{"formula": "Mg6Se4TeS", "sg": "Cm", "xc": "PBEsol+D3(BJ)", "ΔHf [eV atom⁻¹]": -1.16}
{"formula": "calcium iridium cobalt silicide CaIrCoSi2", "sg": "I-4m2", "xc": "r2SCAN-L", "remark": "doubtful: it includes the strain energy of another functional's geometry", "ΔHf [eV atom⁻¹]": -0.75}
{"formula": "intermetallic Hf6CoZn2", "sg": "P-62m", "xc": "LDA", "remark": "doubtful: it includes the strain energy of another functional's geometry", "ΔHf [eV atom⁻¹]": -0.20}
{"formula": "intermetallic Zr2Ni2Au", "sg": "P4/mbm", "xc": "HSE06", "remark": "doubtful: it includes the strain energy of another functional's geometry", "ΔHf [eV atom⁻¹]": -0.57}
{"formula": "Ba3CaTe2Se2", "sg": "Cmmm", "xc": "PBEsol", "ΔHf [eV atom⁻¹]": -1.83}
{"formula": "Hf2VCN2", "sg": "P3m1", "xc": "SG4", "remark": "doubtful: it includes the strain energy of another functional's geometry", "ΔHf [eV atom⁻¹]": -1.37}
{"formula": "intermetallic TiCoSn", "sg": "P63/mmc", "xc": "MACE-MPA-0 (machine-learned potential)", "ΔHf [eV atom⁻¹]": -0.31}
{"formula": "PbGeSi14C4", "sg": "P1", "xc": "HSE06", "remark": "doubtful: it includes the strain energy of another functional's geometry", "ΔHf [eV atom⁻¹]": 0.31}
{"formula": "Zr4AuGaN2", "sg": "P-6m2", "xc": "r2SCAN", "ΔHf [eV atom⁻¹]": -1.24}
{"formula": "La4N2O3", "sg": "C2/m", "xc": "PBEsol", "ΔHf [eV atom⁻¹]": -2.44}
{"formula": "K4Ag2SbBi", "sg": "Amm2", "xc": "BEEF-vdW", "ΔHf [eV atom⁻¹]": -0.39}
{"formula": "intermetallic RuRhPtAl3", "sg": "Amm2", "xc": "PBEsol", "ΔHf [eV atom⁻¹]": -0.97}
{"formula": "LiAg4Cu", "sg": "Amm2", "xc": "r2SCAN", "ΔHf [eV atom⁻¹]": 0.01}
{"formula": "ordered Al0.75Ga0.25Sb0.5As0.5", "sg": "Amm2", "xc": "HSE06", "ΔHf [eV atom⁻¹]": -0.34}
{"formula": "hafnium zirconium vanadium selenide Hf2ZrV2Se10", "sg": "C2/m", "case": "isolated sheet, 1L", "xc": "LDA", "remark": "doubtful: it includes the strain energy of another functional's geometry", "ΔHf [eV atom⁻¹]": -0.99}
{"formula": "BaPdSeS", "sg": "P21/m", "xc": "optPBE-vdW", "ΔHf [eV atom⁻¹]": -1.30}
{"formula": "niobium vanadium sulfide NbV2S6", "sg": "P-31m", "xc": "r2SCAN+D3(BJ)", "ΔHf [eV atom⁻¹]": -1.16}
{"formula": "Fe4ZnGa", "sg": "C2/m", "xc": "SevenNet-0 (machine-learned potential)", "ΔHf [eV atom⁻¹]": -0.10}
{"formula": "ordered Rb0.8K0.2I", "sg": "I4/mmm", "xc": "vdW-DF-cx", "remark": "doubtful: it includes the strain energy of another functional's geometry", "ΔHf [eV atom⁻¹]": -1.76}
{"formula": "ordered AgAl0.25Ga0.75Se2", "sg": "P1", "xc": "r2SCAN+SOC", "remark": "doubtful: it includes the strain energy of another functional's geometry", "ΔHf [eV atom⁻¹]": -0.58}
{"formula": "intermetallic TiRh6Au2", "sg": "Immm", "xc": "PBEsol", "ΔHf [eV atom⁻¹]": -0.20}
{"formula": "ScAl3Ge2Se2", "sg": "I4/mmm", "xc": "PBEsol", "ΔHf [eV atom⁻¹]": -0.40}
{"formula": "calcium europium bismuth antimonide Ca3EuBi2Sb4", "sg": "Cm", "xc": "PBEsol", "ΔHf [eV atom⁻¹]": -0.77}
{"formula": "intermetallic V8Au", "sg": "I4/mmm", "xc": "HSE06", "remark": "doubtful: it includes the strain energy of another functional's geometry", "ΔHf [eV atom⁻¹]": -0.07}